Calculated properties

When O interstitial near the Si(111) interface with SiO2 (distance to interface 2 = 5.6 Å, in a-SiO2, CN(Si) = 2 at q = 0, CN(Si) = 2 at q = -2) is calculated with HISS (remark: one site in one model; the defect moves or rebonds away from this site; its depth differs with its charge; the same calculation in HSE06 missed its lab check), the transition level above valence band of Si (0/-2) is 0.27 eV.
We ran r²SCAN+rVV10 on P21/c HfO2 co-doped with 3.12% Al and 3.12% Y on the cation sublattice, charge-compensated by vacancies on 1.56% of O sites (cell and ions relaxed to zero stress, single Hf30AlYO63 SQS cell) (remark: not checked against measurements) and found that its energy relative to the polar Pca21 phase is -43.3 meV per formula unit.
When an In atom (with a share of the trapped electrons; neighbours O at 2.28, 2.29, 2.34 and 2.42 Å; H at 2.30 Å; nearest metal Zn at 2.81 Å; 1.68 Å from the defect) at an O vacancy with one H 2.1 Å away (charge -1; as H on metal; the missing O was bonded to 3 In and 1 Zn; the metals nearest to the vacant site are Zn at 1.7 Å, In at 1.7 Å, In at 2.1 Å, In at 2.6 Å and Zn at 3.6 Å) in amorphous phase of In-Ga-Zn-O with 2:1:2 cation stoichiometry is calculated with LAK on r²SCAN geometries (remark: such values missed their lab check, which had only other elements; a learned potential made the glass; it may ionize in a larger cell; metals trap two of the electrons, and in HSE06 such forms are almost never as stable as charge +1), the quadrupole coupling C_Q of ¹¹⁵In is -247 MHz and the field-gradient asymmetry η is 0.34.
We ran r²SCAN+rVV10 on the reaction Cd* + 2 F* + 2 H(Me2amd)(g) → Cd vacancy + Cd(Me2amd)2(g) + 2 HF(g) (Me2amd = N,N'-dimethylacetamidinate) at a top Cd atom (originally bonded to 7 F) on CdF2 (111) surface (cell area 1.50 nm²) (remark: this method missed its lab check on which materials etch) and found that its overall reaction energy per atom removed is 4.64 eV.
When Sc_Ga in GaAl7N8 in Cm, #8 (ordered phase of the alloy) is calculated with DD-RSH-CAM, the zero phonon line (electron capture at charge +1) is 5.66 eV, the relaxation energy (electron capture at charge +1) is 0.83 eV, the mean phonon energy (electron capture at charge +1) is 74 meV, the lower bound on the Huang Rhys factor (electron capture at charge +1) is 11.2, the classical barrier to nonradiative capture (electron capture at charge +1) is 7.03 eV and the emission peak if radiative (electron capture at charge +1) is 4.83 eV.
We ran harmonic transition-state theory on r²SCAN+rVV10//rev-vdW-DF2 on the reaction MoO2Br2* → MoO2Br* + Br* on Si-terminated tetragonal MoSi2(112) precovered with 16.9 Si per nm² (1.24 nm² cell) (remark: the same calculation in rev-vdW-DF2 missed its lab check on clean surfaces' barriers; the layer has a lower arrangement that the search missed; the surface itself rearranges; counts from the reactant's rearranged layer; the top may be too high, as its layer is in a higher form than the reactant's; may be too fast, as any rise to the separated fragments isn't counted) and found that its log10 of the reaction probability per collision from the gas (300 °C) is 0.0.
When an H atom (neighbours Ga at 1.68 Å (which has 4 O), Zn at 1.75 Å (3 O); nearest O at 2.52 and 2.63 Å) at an O vacancy holding one H (charge -1; as H on metal; the missing O was bonded to 1 In, 2 Ga and 1 Zn; nearest metals Zn at 1.9 Å, Ga at 1.9 Å, In at 2.5 Å, Ga at 2.9 Å and Ga at 3.1 Å) in amorphous InGaZnO4 is calculated with HSE06 on r²SCAN geometries (remark: such values missed their lab check, which had only other elements; a learned potential made the glass; it may ionize in a larger cell; metals trap two of the electrons, and in HSE06 such forms are almost never as stable as charge +1; includes a lasting rearrangement of the glass), the quadrupole coupling C_Q of ²H is 0.080 MHz and the field-gradient asymmetry η is 0.23.
We ran r²SCAN on Cu_i in TiSi in Pnma, #62 and found that its Bader charge of Cu is -0.87 e, its magnetic moment of Cu is 0 μB, its relaxation volume is 14.8 Å³, its shortest Cu-Ti distance is 2.30 Å and its shortest Cu-Si distance is 2.32 Å.